Simulation summary

r²SCAN gives fcc Cu Σ5 (310)[001] symmetric tilt GB with B on an interstitial site (boundary decorated with one B atom per 0.20 nm², elongated along its normal at 0 K with the cross-section held fixed, bicrystal cell of 40 sites, smallest width 3.6 Å, interboundary distance 12 Å) (remark: not checked against measurements; usually a few % past an instability) an ideal tensile strength (the highest normal stress) of 18.9 GPa.